When the Nb-V compound Nb₂V (P-3m1, No. 164) is calculated with r2SCAN+D4, the density is 7.84 g/cm³, the energy above competing phases is 76 meV/atom and the states at Fermi level is 1.12 per eV per atom.
When chalcopyrite ZnSiN₂ is calculated with r²SCAN, the density is 4.93 g/cm³, the energy above competing phases is 7 meV/atom and the cohesive energy is 4.89 eV/atom.
When MgBeC (magnesium beryllium carbide) (P4/nmm, No. 129) is calculated with r2SCAN+rVV10, the density is 2.78 g/cm³, the energy above competing phases is 176 meV/atom and the cohesive energy is 4.44 eV/atom.
When WTeSe (P6₃mc, No. 186) is calculated with r2SCAN+rVV10, the density is 9.40 g/cm³, the energy above competing phases is 44 meV/atom and the cohesive energy is 4.85 eV/atom.
When the Pd-Cu-Be compound Pd₂CuBe₃ (P4/mmm, No. 123) is calculated with r²SCAN, the density is 7.88 g/cm³, the energy above competing phases is 16 meV/atom, the cohesive energy is 4.32 eV/atom and the states at Fermi level is 0.25 per eV per atom.
When V5MoGe2 (P-4m2) is calculated with r²SCAN, the density is 7.59 g/cm³, the energy above competing phases is -3 meV/atom, the cohesive energy is 4.96 eV/atom and the states at Fermi level is 1.12 per eV per atom.
When MgB₁₂ (magnesium boride) (Fm-3m, No. 225) is calculated with r²SCAN, the density is 2.50 g/cm³ and the cohesive energy is 5.86 eV/atom. As measured, MgB12 (phase not stated) has a density of 2.44 g/cm³ (pycnometry).
When Ca₃La₇Ce₃N₁₃ (calcium lanthanum cerium nitride) (R3, No. 146) is calculated with r²SCAN, the density is 6.25 g/cm³, the energy above competing phases is 24 meV/atom and the cohesive energy is 5.65 eV/atom.
We ran r²SCAN on KBaPb₂Hf₂TiTaS₁₂ (P-1, No. 2) and found that its density is 5.58 g/cm³, its energy above competing phases is 31 meV/atom and its cohesive energy is 4.95 eV/atom.
We ran r²SCAN on Ca₂Se₇O₁₆ (P1, No. 1) and found that its density is 3.54 g/cm³, its energy above competing phases is 47 meV/atom and its cohesive energy is 3.90 eV/atom.
When ZnCo₂Se₄ (zinc cobalt selenide) (Fd-3m, No. 227) is calculated with r2SCAN+rVV10, the density is 6.49 g/cm³, the energy above competing phases is 20 meV/atom and the cohesive energy is 3.68 eV/atom.
We ran r²SCAN on PbNb₂O₆ (lead niobium oxide) (P-31m, No. 162) and found that its density is 6.22 g/cm³ and its cohesive energy is 6.19 eV/atom. Measurements on PbNb2O6 (phase not stated) find a density of 6.6 g/cm³ (298 K).